First-principles data

We ran r²SCAN+rVV10 on NbO2Br in Pnma and found that its electron mass within layers is 0.51 m_e, its electron density of states mass is 1.1 m_e, its effective density of conduction states at 300 K is 2.8e+19 per cm³, its distance to the next conduction band is 0.00 eV, its hole mass is 2.1 m_e and its hole mass within layers is 1.7 m_e.